MnLiCl3 (#148)
functional: SCAN
remark: doubtful
electron effective mass: 3.07 m0

B2 ruthenium aluminide (#221), Cr-on-Al substitution (Cr_Al), site fraction 1/16
functional: DFT (r2SCAN)
a-axis length: 2.979 Å
average distance from the impurity site to the 8 nearest atoms: 2.540 Å
relative change in volume per atom: -0.329 %

FeCo5Ni12 (Cmmm)
functional: DFT (r2SCAN)
DOS near E_F (about ±0.4 eV): 0.878 states/eV per atom
spin polarisation in the vicinity of the Fermi level: -68.11 %
largest single-site spin moment (m_max): 3.055 Bohr magnetons

In3CuIr2Mg3 (#189), Li-on-Mg substitution (Li_Mg), site fraction 1/9
functional: DFT (LDA)
remark: doubtful: it includes the strain energy of another functional's geometry
substitutional energy: 0.27 eV

Ca6PtO8 (Fm-3m)
functional: DFT (r2SCAN)
onset energy of strong light absorption (abs. coeff. 10/μm): 3.991 eV
R(589 nm): 12.52 %
refractive index at 589 nm: 2.095
extinction coefficient at 589 nm: 0.000
refractive index at 193 nm: 1.253
extinction coefficient at 193 nm: 1.030

La2AgSi3 (P-6m2)
functional: DFT-PBEsol
calculated band gap E_g: 0.00 eV

YbNi2B2C (ytterbium nickel borocarbide) (#139)
functional: HLE17
DOS near E_F (about ±0.4 eV): 0.255 states/eV per atom

CuTi10Sb5 (#5), neutral Ti vacancy (V_Ti) (15-fold site), simulation box of 32 atoms
functional: DFT-PBEsol
DOS near E_F (about ±0.4 eV): 1.003 states/eV per atom

FeCaOSe (#62), neutral Ca vacancy (V_Ca), simulation box of 32 atoms
functional: DFT (r2SCAN)
average outward relaxation of the first-neighbor shell around the defect: 0.343 Å
largest displacement of a host atom: 0.371 Å

Mo7RuN8 (P3m1), C substituting for N (site 4 of 4), 1 in 16
functional: r2SCAN+D3(BJ)-ATM
substitutional energy: 1.12 eV

ordered Ba0.875Sr0.125S (#187)
functional: MACE-MPA-0 (machine-learned potential)
atomic volume: 32.9 A^3/atom

Sc4GeAsTe2 (#10), neutral Ge vacancy (V_Ge), 32 atoms per supercell, pure elements as reference
functional: SevenNet-l3i5 (machine-learned potential)
formation energy E_f: 2.05 eV

ordered Mn5Ge1.5Si1.5 (#189), neutral Ge-on-Si antisite defect (Ge_Si), simulation box of 32 atoms
functional: DFT (r2SCAN)
DOS near E_F (about ±0.4 eV): 0.418 states/eV per atom
spin polarisation in the vicinity of the Fermi level: -23.01 %
net spin magnetisation per cell: 58.05 Bohr magnetons
largest single-site spin moment (m_max): 3.447 Bohr magnetons

BiAuMgTe3(1 1 0) slab (#11), d_slab = 7.8 Å
functional: TM
calculated band gap E_g: 1.10 eV

SnAl2Sr3O9 (#164), neutral Al vacancy (V_Al), 45 atoms per supercell, pure elements as reference
functional: DFT-PBEsol
formation energy E_f: 13.21 eV

MgLaCu2Ga2 (P-3m1), (10-10) surface, 11.0 Å film
functional: MACE-MPA-0 (machine-learned potential)
surface formation energy: 1.15 J/m^2

Al3CrLa3Ge2 (#189)
functional: DFT-PBEsol
atomic volume: 21.8 A^3/atom

chalcopyrite magnesium silicon arsenide, Cl-on-As substitution (Cl_As), doped with 3.12% chlorine
functional: hybrid DFT (HSE06)
a-axis length: 5.927 Å
c-axis lattice parameter: 10.77 Å

Co6Ta3AsP5 (#157), intermediate pair configuration
functional: DFT (r2SCAN)
DOS near E_F (about ±0.4 eV): 0.559 states/eV per atom
pairwise interaction energy ΔE_int (positive = repulsive): -0.030 eV

InIr2Nb2(1 0 1) slab (#127), d_slab = 9.6 Å
functional: MGGAC
work function: 4.05 eV

PtRuCo5Nb5 (#44)
functional: DFT (r2SCAN)
average bond length from Co to its 13 closest atoms: 2.799 Å

Sr2O5I (C2), (001) surface, 5.6 Å film
functional: DFT-PBEsol
DOS near E_F (about ±0.2 eV): 0.510 states/eV per atom

Pt3MnO6 (#65)
functional: HSEsol
remark: not the ground state
calculated largest spacing between adjacent energy levels near the Fermi level: 1.156 eV
calculated energy gap between occupied and unoccupied states: 1.156 eV
largest single-site spin moment (m_max): 4.463 Bohr magnetons

Al5GaAs6 (#21), Zn-on-Al substitution (Zn_Al) (site 1 of 3), site fraction 1/10
functional: hybrid DFT (HSE06)
calculated largest spacing between adjacent energy levels near the Fermi level: 1.884 eV
calculated energy gap between occupied and unoccupied states: 0.000 eV

Al3GaP2Sb2 (#8)
functional: PET-OMat-S (machine-learned potential)
bulk elastic modulus: 59 GPa

ordered MoS0.5Se1.5 (#25), neutral S vacancy (V_S), 48 atoms per supercell, pure elements as reference
functional: rVV10
formation energy E_f: 3.13 eV

Ta2VHfGe2 (#107)
functional: hybrid DFT (HSE06)
calculated band gap E_g: 0.00 eV

Pd12Hf3Mg (#123), Zn-on-Pd substitution (Zn_Pd) (site 1 of 5), site fraction 1/24
functional: N12
remark: doubtful
DOS near E_F (about ±0.4 eV): 0.129 states/eV per atom

Cu2NaH2Se2O10 (#12), neutral Cu vacancy (V_Cu), simulation box of 34 atoms
functional: MS-B86bl
net spin magnetisation per cell: 1 Bohr magnetons
largest single-site spin moment (m_max): 0.343 Bohr magnetons

Sn3Pd2IrLa3(10-10) slab (#189), d_slab = 19.6 Å
functional: DFT (r2SCAN)
DOS near E_F (about ±0.2 eV): 0.398 states/eV per atom

NbTiHfSi6(1 1 0) slab (#44), d_slab = 6.9 Å
functional: PET-OMat-S (machine-learned potential)
surface formation energy: 1.33 J/m^2

PtPdOCl2 (#15)
functional: MACE-MPA-0 (machine-learned potential)
remark: doubtful: it relaxed to a cell whose proportions differ from the given one's by over 8%
Voigt–Reuss–Hill shear modulus: 7.08 GPa
polycrystalline Young's modulus (Hill): 18.96 GPa
highest phonon frequency at q = 0 for the cell used in the calculation: 358.1 cm-1
excess enthalpy over a mechanical mixture of I41/amd Pd2OCl2 and I41/amd Pt2OCl2: -3.293 meV per atom
Poisson's ratio (Hill): 0.340
v_L (polycrystal): 2.235 km s⁻¹